crystal & space group & method & B0 [GPa] \\
\hline
LaMn2Ge2 & I4/mmm & r2SCAN meta-GGA & 79 \\
Ba2SiTe4 & P21/m & r2SCAN meta-GGA & 23 \\
SmVSb3 & Pbcm & r2SCAN meta-GGA & 72 \\
MgCoGa & Imma & r2SCAN meta-GGA & 104 \\
MgHfO3 & R3c & r2SCAN meta-GGA & 172 \\
grattarolaite (Fe3O3(PO4)) & R3m & r²SCAN+U & 155 \\
Li3SbSe4 & I-42m & r2SCAN meta-GGA & 27 \\
K6MnS4 & P6_3mc & r2SCAN meta-GGA & 25 \\
Heusler Ni2MnSn & - & r2SCAN meta-GGA & 153 \\
SrICl & Pnma & r²SCAN+rVV10 & 21 \\
Pd2AuCd8 & Immm & r2SCAN meta-GGA & 87 \\
CaYRuH6 & F-43m & r2SCAN meta-GGA & 77 \\
Fe6Ga2B & Fm-3m & r2SCAN meta-GGA & 152 \\
NaPt6Ge4 & P-6m2 & GGA-PBEsol & 176 \\
erbium monosilicide & Cmcm & r2SCAN meta-GGA & 99 \\
Ti2SiC MAX phase & - & r2SCAN meta-GGA & 175 \\